| formula | space group | method | result | measured |
|---|---|---|---|---|
| CdGa₂SiAs₄(102) | I-42m, tetragonal | r²SCAN+rVV10 | surface energy 0.80 J/m2 | - |
| K₂MgTe₂ | Ibam, orthorhombic | r²SCAN+rVV10 | density 3.22 g/cm³; energy above competing phases -24 meV/atom; cohesive energy 2.97 eV/atom | - |
| Ra₂P | I4/mmm, tetragonal | r²SCAN+D4 | bulk modulus 26 GPa | - |
| HfNi₂Pt | Cmcm, orthorhombic | DFT-r2SCAN | shear modulus 87 GPa; Young's modulus 231 GPa | - |
| Au₆AlS₂(001) | P2₁/m, monoclinic | RPBE | adsorption energy of CO by RPBE 0.00 eV; adsorption energy of COOH by RPBE -0.71 eV; adsorption energy of CO less that of COOH by RPBE 0.71 eV | - |
| La₂O₂(O₂) | P3₁21, trigonal | DFT-r2SCAN | magnetic moment 0.00 μB/atom | - |
| RbLi2Te | R3m | r²SCAN+rVV10 | formation energy -0.77 eV/atom | - |
| CoRuTe4 | P21/c | DFT-r2SCAN | shear modulus 60 GPa; Young's modulus 146 GPa | - |
| CrTe₇O₁₆ | P1, triclinic | DFT-HSE06 | calculated band gap 2.76 eV | - |
| NiPtSi3 | P-3m1 | DFT-r2SCAN | formation energy -0.47 eV/atom | - |
| beta′-As₂Te₃ | - | r²SCAN+rVV10 | density 6.18 g/cm³; energy above competing phases 16 meV/atom; cohesive energy 2.72 eV/atom | As2Te3 (C2/m): cohesive energy = 2.64 eV per atom (heats of formation); As2Te3 (monoclinic, C2/m): density = 6 g/cm³ (single crystal, 293 K) |
| Y₃Ga₃Al₂O₁₂ garnet | - | DFT-r2SCAN | density 5.34 g/cm³; energy above competing phases -7 meV/atom; cohesive energy 6.24 eV/atom | - |
| Ba₂BS₆ | P2₁/c, monoclinic | DFT-HSE06 | calculated least direct gap 3.24 eV; calculated band gap with spin-orbit coupling 3.24 eV | - |
| Ga13BiAs12 | R3 | DFT-r2SCAN | volume 23.4 Å³/atom | - |
| TaW₁₀Mo₃As | P3m1, trigonal | DFT-r2SCAN | elongation of the equilibrium shape 1; flatness of the equilibrium shape 1.54; share of the equilibrium shape on its main form of face 41 %; mean surface energy of the equilibrium shape 2.66 J/m²; formation energy of a 5 nm particle 0.354 eV per atom; sphericity of the equilibrium shape 0.88 | - |
| BaAc2Te4 | I-42d | DFT-HSE06 | calculated band gap 2.22 eV | - |